Within LDA, the (110) surface of Ti4Mo3 in C2/m (8.0 Å film) is found to have a density of states within about 0.2 eV of the Fermi level of 1.270 states/eV per atom.

Within TM, orthorhombic CdPbAsSb in #24 (remark: doubtful: it includes the strain energy of another functional's geometry) is found to have a formation energy of 0.18 eV/atom.

Within HSE06, monoclinic SnPbGe₁₀S₂Se₁₀ in #8 (remark: doubtful: it includes the strain energy of another functional's geometry) is found to have an energy of mixing from SnGe5SSe5 and PbGe5SSe5 in the Pm structure of 0.313 meV/atom.

Within r²SCAN, a neutral silver vacancy defect (5-fold site) in triclinic Ag₃As₂O₈ in #2 (supercell size: 26 atoms) is found to have a density of states within about 0.4 eV of the Fermi level of 0.268 states/eV per atom.

Ti5CrRh4 in P4/mmm was studied in PBEsol, where its formation energy equals -0.64 eV/atom.

Within AM05, the (010) surface of InAlN2 in Pna21 (10.0 Å film) is found to have an electron affinity of 3.92 eV.

A neutral yttrium vacancy defect in cubic Y₁₂Ni₆Sn in #204 (supercell size: 38 atoms) was studied in AM05, where its density of states within about 0.4 eV of the Fermi level equals 0.886 states/eV per atom.

Within r²SCAN+SOC, Mg substituting for Al in Pt3Al in P4/mbm (1 in 8) is found to have a density of states within about 0.4 eV of the Fermi level of 0.541 states/eV per atom.

Within MS1, Pb substituting for Al (next to 4 P) in Al4P3As in Pmm2 (1 in 16) is found to have a calculated widest gap near the Fermi level of 1.182 eV and a calculated gap between filled and empty levels of 0.016 eV.

Within r²SCAN, tetragonal Cu₄Zn₅(100) surface in #139 (d_slab = 7.9 Å) is found to have a work function of 4.10 eV.

Within LDA, a substitutional germanium impurity at the indium site in tetragonal In₂AlTe₄ in #121 (substitution level 1/8) is found to have a density of states within about 0.4 eV of the Fermi level of 0.252 states/eV per atom.

Within PBEsol, Pb substituting for Sn in Ti6PtSn2 in P-62m (1 in 6) is found to have a substitution energy of 0.90 eV.

W substituting for Cu in infinite-layer SrCuO2 in P4/mmm (1 in 8) was studied in r²SCAN+SOC, where its density of states within about 0.4 eV of the Fermi level equals 0.177 states/eV per atom.

Within r²SCAN, cubic Sr₆N₂BiSb in #225 is found to have a density of 5.186 g/cm³, a mean distance to the nearest neighbour of 2.822 Å, a lattice constant a of 10.43 Å, a mean distance from Bi to its 12 nearest neighbours of 3.686 Å and a mean distance from Sb to its 12 nearest neighbours of 3.686 Å.

Within r²SCAN, a neutral barium vacancy defect in tetragonal BaPd₂PSb in #139 (vs. pure elements, 30 atoms/cell) is found to have a formation energy of 4.46 eV.

A substitutional indium impurity at the magnesium site (4-fold site) in hexagonal Mg₉Si₅ in #176 (substitution level 1/18) was studied in optPBE-vdW, where its density of states within about 0.4 eV of the Fermi level equals 0.215 states/eV per atom.

Within PBEsol, trigonal In₂Ga₂AsSb₃(11-20) surface in #156 (d_slab = 6.6 Å) is found to have an ionization energy of 4.94 eV.

Within PBEsol, a neutral Pt interstitial in PtGaAl4 in Fddd (24-atom cell, from the pure elements) is found to have a formation energy of -0.72 eV.

A substitutional sulfur impurity at the oxygen site (site 1 of 3) in monoclinic WPO₅ in #15 (substitution level 1/20) was studied in PBEsol, where its density of states within about 0.4 eV of the Fermi level equals 0.347 states/eV per atom.

monoclinic BaPt₂Sb₂(110) surface in #12 (d_slab = 19.1 Å) was studied in HSE03, where its work function equals 3.84 eV.

Within N12, orthorhombic CsRb₃Pd₂H₄ in #38 is found to have a bulk modulus of 12 GPa.

tetragonal Mg₆VFeO₈ in #123 was studied in rMS-RPBEl, where its largest spin moment on one atom equals 3.492 μB.

tetragonal yttrium dicarbide(001) surface in #139 (d_slab = 9.2 Å) was studied in r²SCAN+rVV10, where its surface energy equals 1.36 J/m2.

Within HSE06, a neutral germanium vacancy defect (4-fold site) in tetragonal TiCoGe₂ in #129 (supercell size: 32 atoms) is found to have a density of states within about 0.4 eV of the Fermi level of 0.385 states/eV per atom.

Within LDA, hexagonal Mg₄IrPtSi₂ in #187 is found to have a density of states within about 0.2 eV of the Fermi level of 0.156 states/eV per atom.

orthorhombic TiW₃(010) surface in #71 (d_slab = 6.6 Å) was studied in HSE06, where its density of states within about 0.2 eV of the Fermi level equals 0.834 states/eV per atom.

hexagonal MnCo₃(11-20) surface in #187 (d_slab = 6.1 Å) was studied in HSE06, where its calculated band gap equals 0.00 eV.

Within r²SCAN+SOC, trigonal Na₂ThAs₂(10-11) surface in #164 (d_slab = 13.7 Å) is found to have an ionization energy of 4.51 eV.

Within r²SCAN, rhombohedral MnNi₃(0001) surface in #166 (d_slab = 16.2 Å) is found to have a net magnetic moment of 1.45 μB/atom.

The (11-20) surface of RbLiHgF6 in P312 (5.4 Å film) was studied in HSE06, where its ionization energy equals 8.79 eV.

rhombohedral CrTi₂ZrN₄(11-20) surface in #160 (d_slab = 4.6 Å) was studied in r²SCAN (remark: doubtful), where its work function equals 3.45 eV.

Within r²SCAN, O substituting for B in YFeCo3B in P6/mmm (1 in 6) is found to have a density of states within about 0.4 eV of the Fermi level of 0.676 states/eV per atom, a spin polarisation near the Fermi level of -45.02 %, a net spin moment of the cell of 33.58 μB and a largest spin moment on one atom of 2.924 μB.